* Bi2GeO5 in No. 36, +3% equibiaxial strain in (001): r²SCAN longest O–X distance (X = first-shell neighbor) 2.869 angstrom, ε⊥ (normal to the (001) plane) -0.877 %
* orthorhombic tridymite (SiO2) in No. 20, under 4.5 GPa pressure: HSE longest O–X distance (X = first-shell neighbor) 1.611 angstrom, relative change in volume ΔV/V0 -15.59 %
* Cd2Zr3O8 in C2/m, -0.8% uniaxial strain along [001]: r²SCAN longest O–X distance (X = first-shell neighbor) 2.369 angstrom, average lateral strain 0.253 %
* La2SeO5 in Aem2, at 2 GPa: r²SCAN longest O–X distance (X = first-shell neighbor) 2.376 angstrom, relative change in volume ΔV/V0 -3.052 %
* AuO2F6 in P-1, at 2 GPa: r2SCAN+D3(BJ) longest O–X distance (X = first-shell neighbor) 1.134 angstrom, relative change in volume ΔV/V0 -7.671 %
* LiO2Cl in No. 63, under 1 GPa pressure: HSE06+D3 longest O–X distance (X = first-shell neighbor) 1.542 angstrom, relative change in volume ΔV/V0 -4.716 %
* wolframite-type NiMoO4, uniaxial strain ∥ [100]: -2.4%: HSE (remark: not the ground state) longest O–X distance (X = first-shell neighbor) 2.153 angstrom, average lateral strain 0.745 %
* Y2AlInO6 in No. 8, -2% equibiaxial strain in (100): HSE longest O–X distance (X = first-shell neighbor) 2.329 angstrom, ε⊥ (normal to the (100) plane) 1.973 %
* perovskite LaInO3: r²SCAN longest O–X distance (X = first-shell neighbor) 2.502 angstrom
* MoO2I2 in C2/c: r2SCAN+rVV10 longest O–X distance (X = first-shell neighbor) 1.882 angstrom
* SrO2 in No. 71, uniaxial strain ∥ [100]: -1%: HSE longest O–X distance (X = first-shell neighbor) 1.479 angstrom, average lateral strain 0.371 %
* R-Nb2O5, under +1.8% shear between [010] and [001]: r²SCAN longest O–X distance (X = first-shell neighbor) 2.199 angstrom
* CaZrHf2O7 in No. 5, +1% equibiaxial strain in (001): HSE longest O–X distance (X = first-shell neighbor) 2.360 angstrom, ε⊥ (normal to the (001) plane) -0.975 %
* columbite TiO2: r²SCAN longest O–X distance (X = first-shell neighbor) 2.096 angstrom
* Ca4Bi6O13 in No. 38: HSE longest O–X distance (X = first-shell neighbor) 2.453 angstrom
* K2Li2PtO4 in C2/m, +1% uniaxial strain along [001]: HSE longest O–X distance (X = first-shell neighbor) 2.067 angstrom, average lateral strain -0.249 %